Calculated properties

[r2SCAN+U+rVV10] TlMoCl6 [R-3m]: average spin moment per Mo atom including induced moments = 1 Bohr magnetons
[r2SCAN+rVV10] CaCoSi [P4/nmm]: electric field gradient Vzz at Ca = -0.93 ×10²¹ V/m², EFG asymmetry parameter η at the Ca site = 0.00, magnitude of the Ca quadrupole coupling constant = 0.913 MHz, highest-frequency Ca NQR line = 0.196 MHz, electric field gradient Vzz at Co = -3.19 ×10²¹ V/m², EFG asymmetry parameter η at the Co site = 0.00
[r2SCAN] CsLi7(P2O7)2 [P-1]: electric field gradient Vzz at Cs = 8.45 ×10²¹ V/m², EFG asymmetry parameter η at the Cs site = 0.73, magnitude of the Cs quadrupole coupling constant = 0.701 MHz, highest-frequency Cs NQR line = 0.142 MHz
[r2SCAN] CaAgIn3 [I4mm]: 4d orbital population per Ag atom (occupied states) = 9.8, mean energy of the filled silver 4d states measured from the Fermi level = -5.31 eV, 5s orbital population per In atom (occupied states) = 1.2, mean energy of the filled indium 5s states measured from the Fermi level = -5.54 eV, 5p orbital population per In atom (occupied states) = 2.4, mean energy of the filled indium 5p states measured from the Fermi level = -2.82 eV
[r2SCAN] HfCr2Al5 [I4/mmm]: electronic density of states at the Fermi level N(EF) = 0.41 per eV per atom
[r2SCAN+rVV10] Rb2PtBr4 [I4/mmm]: formation energy per atom = -1.28 eV per atom
[r2SCAN+rVV10] tetradymite Bi2Te2S: effective mass of holes in the a–b plane = 0.28 m_e, effective hole mass along the crystallographic c axis = 0.28 m_e
[r2SCAN] Ag8BSe6 [Pmn21]: formation energy per atom = -0.15 eV per atom
[r2SCAN] LaNiZn [C2/m]: maximum ρλ over the transport axes = 22.0 ×10⁻¹⁶ Ω m²
[r2SCAN] ThHg2 [P6_3/mmc]: DOS at EF with SOC = 0.23 per eV per atom
[r2SCAN+rVV10 shifted to the HSE06 gap] C12H8ClFN4O7 [P-1]: direct optical absorption onset E_onset at 1 μm⁻¹ = 2.99 eV, calculated E_onset − Eg = 0.15 eV, direct optical absorption onset E_onset at 10 μm⁻¹ = 3.25 eV, α_direct at λ = 589 nm = 0.00 per μm, maximum theoretical PV efficiency for a 0.5-micrometer-thick absorber (direct absorption only) = 4.3 %
[r2SCAN] YCo2GeB [I4mm]: mean imaginary part of the interband dielectric function from 800 to 2500 nm = 23